First-principles data

| formula | space group | case | method | remark | result |
|---|---|---|---|---|---|
| wurtzite AlN | - | substitutional Sc on the Al site (ScAl), in the growth limit that most favours this defect | r²SCAN with HSE06 band edges | - | energy of formation for net charge +1 with the electron chemical potential at the VBM 1.19 eV; energy of formation for net charge 0 with the electron chemical potential at the VBM 1.33 eV; energy of formation for net charge -1 with the electron chemical potential at the VBM 7.09 eV |
| BaSi₇P₁₀ | P1 | antisite P on the Si sublattice (PSi), 1a site (0.67, 0.38, 0.17), most favorable growth conditions for the defect | r²SCAN with HSE06 band edges | further charges may be stable | energy of formation for net charge +1 with the electron chemical potential at the VBM -0.23 eV; energy of formation for net charge 0 with the electron chemical potential at the VBM 0.99 eV; energy of formation for net charge -1 with the electron chemical potential at the VBM 2.15 eV |
| Se₂S | C2 | (100) facet, outermost layer Se, subsurface S | r²SCAN+rVV10 | - | vertical relaxation of surface selenium (negative towards the centre of the slab) 0.01 Å |
| PdTiO₄ | I4₁md | substitutional Ta on the Ti site (TaTi), μi fixed by the host's decomposition phases | r²SCAN with HSE06 band edges | further charges may be stable | energy of formation for net charge +1 with the electron chemical potential at the VBM -1.35 eV |
| hexagonal Ga₂S₃ | - | substitutional Sn on the Ga site (SnGa), 6a site (0.01, 0.33, 0), most favorable growth conditions for the defect | r²SCAN with HSE06 band edges | further charges may be stable | energy of formation for net charge +1 with the electron chemical potential at the VBM -0.39 eV; energy of formation for net charge 0 with the electron chemical potential at the VBM 1.38 eV; energy of formation for net charge -1 with the electron chemical potential at the VBM 3.13 eV |
| BaSnF₆ | R-3 | (11-20) facet, outermost layer F, subsurface F, F and BaSn | DFT-r2SCAN | - | vertical relaxation of surface fluorine (negative towards the centre of the slab) -0.05 Å |
| CuTaS₃ | Pnma | (001) facet, outermost layer 2 S, subsurface Ta | DFT-r2SCAN | - | isotropic surface stress f (tensile positive) 0.5 N/m |
| Mg₃Se₂S | Cc | (010) facet, outermost layer Mg₂SeS, subsurface Mg₂Se₂ | r²SCAN+rVV10 | - | surface energy σ 0.69 J/m^2 |
| YInO3 | P63cm | Y vacancy, site 4b at 1/3 2/3 0.04 | DFT-HSE06 | further charges may be stable | (-2/-3) level relative to the valence band maximum 1.48 eV; (-2/-3) level's depth below the conduction band minimum 2.11 eV |
| La2S3 | Pnma | N on S's site, site 4c at 0.15 0.25 0.78, in the growth that favours it most | r²SCAN+rVV10 with HSE06 band edges | - | formation energy (EF = Eg/2) 1.97 eV |
| ZnSeO₃ | Pnma | substitutional S on the O site (SO), crystallographic site 8d, x/a = 0.19, y/b = 0.08, z/c = 0.37 | r²SCAN with HSE06 band edges | further charges may be stable | (0/-4) level relative to the valence band maximum 3.90 eV; (0/-4) level's depth below the conduction band minimum 1.28 eV |
| diamond-cubic Si | - | interstitial Sb (Sbᵢ) diffusion, charge state +1 | DFT-r2SCAN | In r2SCAN a form with the displaced host atom further from the guest, or the host further rearranged, lies up to 0.3 eV below the lowest compact form | 3D migration barrier 1.03 eV |